Calculated properties

formula	symmetry	system	functional	remark	result
zinc-blende aluminum monophosphide	-	mercury incorporated on the aluminum sublattice (Hg_Al), substituted fraction x = 1/27	DFT-PBE	doubtful	total magnetization of the cell 0.239 μB; maximum spin magnetic moment on a single atom 0.018 μB
Li3CaMnN3	R-3	Cu substituting for Ca, 1 in 4	DFT-PBE	doubtful: the moment doesn't fit the electron count, so bands are partly filled on this k-mesh	total magnetization of the cell 0.817 μB; maximum spin magnetic moment on a single atom 1.576 μB
ordered Sn0.2Si0.8C	I-4m2	neutral carbon vacancy defect (Vac_C) (site 1 of 3), cell size N_atoms = 50	DFT-r2SCAN	-	total magnetization of the cell 2 μB; maximum spin magnetic moment on a single atom 0.072 μB
ordered Sn0.25Si0.75O2	C2	indium incorporated on the silicon sublattice (In_Si) (site 2 of 2), substituted fraction x = 1/6	PBE+D3	-	total magnetization of the cell 1 μB; maximum spin magnetic moment on a single atom 0.096 μB
MgMnO3	R-3	neutral magnesium vacancy defect (Vac_Mg), cell size N_atoms = 40	DFT-r2SCAN	-	total magnetization of the cell 2.001 μB; maximum spin magnetic moment on a single atom 2.802 μB
VSeS	P-6m2	neutral S vacancy (site 1 of 2), 36-atom cell	HSE03	-	total magnetization of the cell 10.13 μB; maximum spin magnetic moment on a single atom 1.089 μB
ordered Ga0.625Al0.375N	P3m1	mercury incorporated on the gallium sublattice (Hg_Ga) (site 2 of 5), substituted fraction x = 1/15	r2SCAN+D3(BJ)-ATM	-	total magnetization of the cell 0.999 μB; maximum spin magnetic moment on a single atom 0.233 μB
Na2ZnGeO4	C2/m	copper incorporated on the zinc sublattice (Cu_Zn), substituted fraction x = 1/4	BLYP	-	total magnetization of the cell 1 μB; maximum spin magnetic moment on a single atom 0.548 μB
zinc-blende SnC	F-43m	neutral Sn vacancy, 32-atom cell	DFT-PBE	doubtful: the moment doesn't fit the electron count, so bands are partly filled on this k-mesh	total magnetization of the cell 2.887 μB; maximum spin magnetic moment on a single atom 0.317 μB
Mg5ZnO6	Amm2	neutral Mg vacancy (site 2 of 5), 48-atom cell	revPBE+D3(BJ)	doubtful: the moment doesn't fit the electron count, so bands are partly filled on this k-mesh	total magnetization of the cell 1.11 μB; maximum spin magnetic moment on a single atom 0.200 μB
BiSb3Se3Te3	Cm	bromine incorporated on the selenium sublattice (Br_Se) (next to 6 Sb), substituted fraction x = 1/9	PBEsol+D3	doubtful	total magnetization of the cell 0.018 μB; maximum spin magnetic moment on a single atom 0.001 μB
ordered Y2Mg0.5Zn0.5S4	F-43m	phosphorus incorporated on the sulfur sublattice (P_S) (next to 1 Zn), 12.5% P doping	mBJ	-	total magnetization of the cell 1 μB; maximum spin magnetic moment on a single atom 0.398 μB
scandium orthoniobate	P21	neutral oxygen vacancy defect (Vac_O) (next to 1 Nb), cell size N_atoms = 24	DFT-PBE	-	total magnetization of the cell 1.999 μB
TiSnS3Se	P3m1	neutral tin self-interstitial (Sn_i), cell size N_atoms = 24	DFT-PBEsol	doubtful: the moment doesn't fit the electron count, so bands are partly filled on this k-mesh	total magnetization of the cell 0.676 μB; maximum spin magnetic moment on a single atom 0.135 μB
rutile TiO2	P42/mnm	V substituting for Ti, 1 in 8	DFT-PBEsol	-	total magnetization of the cell 1 μB; maximum spin magnetic moment on a single atom 0.787 μB
YAl3O6	C2/m	neutral Al vacancy (6-fold site), 30-atom cell	mBJ	-	total magnetization of the cell 3 μB; maximum spin magnetic moment on a single atom 0.584 μB
Rb2PdC2	P-3m1	boron incorporated on the carbon sublattice (B_C), -0.75% biaxial strain in the (0001) plane, 1/12 doping	DFT-r2SCAN	doubtful	total magnetization of the cell 1 μB
gallium monoarsenide	-	neutral gallium-on-arsenic antisite defect (Ga_As), cell size N_atoms = 32	DFT-PBE	doubtful: the moment doesn't fit the electron count, so bands are partly filled on this k-mesh	total magnetization of the cell 0.886 μB; maximum spin magnetic moment on a single atom 0.092 μB
SnSiC2	P3m1	Bi substituting for Sn (site 3 of 3), 11.1% Bi	DFT-PBEsol	-	total magnetization of the cell 0.967 μB; maximum spin magnetic moment on a single atom 0.232 μB
CuCrS2	R3m	Te substituting for S (4-fold site), 1 in 14	DFT-PBEsol	-	total magnetization of the cell 21 μB; maximum spin magnetic moment on a single atom 2.836 μB
vacancy-ordered double perovskite cesium chlorostannate	-	neutral cesium vacancy defect (Vac_Cs), cell size N_atoms = 36	DFT-PBE	doubtful	total magnetization of the cell 0.996 μB
BiSbSeTe2	Cm	neutral antimony vacancy defect (Vac_Sb) (site 1 of 2), cell size N_atoms = 30	DFT (LDA)	doubtful: the moment doesn't fit the electron count, so bands are partly filled on this k-mesh	total magnetization of the cell 0.557 μB; maximum spin magnetic moment on a single atom 0.039 μB
Li2MnF6	P42/mnm	neutral F vacancy (site 1 of 2), 36-atom cell	DFT-PBEsol	-	total magnetization of the cell 13 μB
LiAgGa2Te4	I-4	manganese incorporated on the silver sublattice (Mn_Ag), substituted fraction x = 1/4	DFT-r2SCAN	-	total magnetization of the cell 4.08 μB; maximum spin magnetic moment on a single atom 4.188 μB